First-principles data

Pd2GeSi (Pmc21), (010) surface, 18.5 Å film | DFT (PBEsol) | average DOS within approximately ±0.2 eV of the Fermi level: 0.387 states/eV per atom
InGa (Pm3̄m), (110) surface plane, 7.5 Å thick | DFT (PBEsol) | average DOS within approximately ±0.2 eV of the Fermi level: 0.470 states/eV per atom
Zr₄PtZn (C2/m) | DFT-LDA | average DOS within approximately ±0.2 eV of the Fermi level: 0.703 states/eV per atom
Fe₂Ni, (101̄0)-oriented film, film thickness ~10 Å, {211}-oriented with respect to the parent cubic axes, Mn in place of the outermost Fe | PW91 | average DOS within approximately ±0.2 eV of the Fermi level: 1.100 states/eV per atom | spin polarisation in the vicinity of the Fermi level: -61.38 % | maximum atom-resolved spin moment: 3.616 μB
silver (R3̄m), (0001) surface plane, 21.3 Å thick | r2SCAN meta-GGA | average DOS within approximately ±0.2 eV of the Fermi level: 0.281 states/eV per atom
GaVC₂ (P3m1), (112̄0) surface plane, 5.1 Å thick | DFT (PBEsol) | average DOS within approximately ±0.2 eV of the Fermi level: 0.343 states/eV per atom
yttrium nickel borocarbide (I4/mmm), (100) surface plane, 7.0 Å thick | DFT (PBE) | average DOS within approximately ±0.2 eV of the Fermi level: 0.480 states/eV per atom
δ-tungsten mononitride, (112̄0) surface plane, 4.3 Å thick | rev-vdW-DF2 | average DOS within approximately ±0.2 eV of the Fermi level: 0.647 states/eV per atom